Calculated properties

Within r2SCAN, La2Rh3PtGe4 [P-4m2] is found to have an unscreened Drude plasma frequency ħω_p of 3.82 eV, a smallest principal Drude plasma energy ħω_p of 1.87 eV, a position of the lowest plasmon resonance of 15.08 eV, a LSPR quality factor −ε′/ε″ (λ = 633 nm) of 0.18, a solar absorptance of an opaque sample of 43 % and a visible light transmittance of a 10 nm film of 37 %.
Within r2SCAN, ScCuZn11 [C2/m] is found to have an unscreened Drude plasma frequency ħω_p of 5.71 eV, a smallest principal Drude plasma energy ħω_p of 5.11 eV, a position of the lowest plasmon resonance of 12.52 eV, a LSPR quality factor −ε′/ε″ (λ = 633 nm) of 0.07, a solar absorptance of an opaque sample of 32 % and a visible light transmittance of a 10 nm film of 16 %.
ScMg2TiCu4 [P4/mmm] was studied in r2SCAN, where its unscreened Drude plasma frequency ħω_p equals 4.61 eV, its smallest principal Drude plasma energy ħω_p equals 4.52 eV, its position of the lowest plasmon resonance equals 13.43 eV, its LSPR quality factor −ε′/ε″ (λ = 633 nm) equals 0.20, its solar absorptance of an opaque sample equals 40 % and its visible light transmittance of a 10 nm film equals 36 %.
Within r2SCAN, rock-salt ThN [Fm-3m] is found to have an unscreened Drude plasma frequency ħω_p of 6.67 eV, a position of the lowest plasmon resonance of 2.72 eV, an interband absorption edge of 1.28 eV, a width Δ(ħω) of the transparency band above the plasmon of 0.00 eV, a LSPR quality factor −ε′/ε″ (λ = 633 nm) of 1.3 and a solar absorptance of an opaque sample of 35 %.
Within r2SCAN, MgCoRu2C [P4/mmm] is found to have an unscreened Drude plasma frequency ħω_p of 3.28 eV, a smallest principal Drude plasma energy ħω_p of 2.63 eV, a position of the lowest plasmon resonance of 16.25 eV, a solar absorptance of an opaque sample of 43 %, a visible light transmittance of a 10 nm film of 22 % and a width of the hyperbolic frequency range of 0.00 eV.
Within r2SCAN, ScRhGa [Pnma] is found to have an unscreened Drude plasma frequency ħω_p of 3.38 eV, a smallest principal Drude plasma energy ħω_p of 2.76 eV, a position of the lowest plasmon resonance of 14.60 eV, a solar absorptance of an opaque sample of 45 %, a visible light transmittance of a 10 nm film of 24 % and a width of the hyperbolic frequency range of 0.00 eV.
ZrPd8Ga2 [C2/m] was studied in r2SCAN, where its unscreened Drude plasma frequency ħω_p equals 3.70 eV, its smallest principal Drude plasma energy ħω_p equals 3.22 eV, its LSPR quality factor −ε′/ε″ (λ = 633 nm) equals 0.00, its solar absorptance of an opaque sample equals 39 %, its visible light transmittance of a 10 nm film equals 21 % and its width of the hyperbolic frequency range equals 0.00 eV.
Within r2SCAN, Sr2LaAl2O7 [I4/mmm] is found to have an unscreened Drude plasma frequency ħω_p of 1.39 eV, a smallest principal Drude plasma energy ħω_p of 0.97 eV, a position of the lowest plasmon resonance of 1.19 eV, a width Δ(ħω) of the transparency band above the plasmon of 0.40 eV, a solar absorptance of an opaque sample of 82 % and a visible light transmittance of a 10 nm film of 95 %.
Within r2SCAN, MgNi2Cu [I4/mmm] is found to have an unscreened Drude plasma frequency ħω_p of 5.49 eV, a smallest principal Drude plasma energy ħω_p of 5.32 eV, a position of the lowest plasmon resonance of 9.84 eV, a LSPR quality factor −ε′/ε″ (λ = 633 nm) of 0.40, a solar absorptance of an opaque sample of 37 % and a visible light transmittance of a 10 nm film of 29 %.
Within r2SCAN, Y2Ni3PtGa4 [P-4m2] is found to have an unscreened Drude plasma frequency ħω_p of 4.34 eV, a smallest principal Drude plasma energy ħω_p of 3.13 eV, a position of the lowest plasmon resonance of 14.50 eV, a LSPR quality factor −ε′/ε″ (λ = 633 nm) of 0.37, a solar absorptance of an opaque sample of 37 % and a visible light transmittance of a 10 nm film of 31 %.
Within r2SCAN, ordered IrGe0.5Si0.5 [P21/c] is found to have an unscreened Drude plasma frequency ħω_p of 3.82 eV, a smallest principal Drude plasma energy ħω_p of 2.60 eV, a position of the lowest plasmon resonance of 22.21 eV, a solar absorptance of an opaque sample of 55 %, a visible light transmittance of a 10 nm film of 34 % and a width of the hyperbolic frequency range of 0.06 eV.
Sc4FeGa12 [Im-3m] was studied in r2SCAN, where its unscreened Drude plasma frequency ħω_p equals 3.95 eV, its position of the lowest plasmon resonance equals 14.67 eV, its LSPR quality factor −ε′/ε″ (λ = 633 nm) equals 0.16, its solar absorptance of an opaque sample equals 36 %, its visible light transmittance of a 10 nm film equals 19 % and its mean imaginary dielectric constant ε₂ due to interband transitions at wavelengths of 800 to 2500 nm equals 52.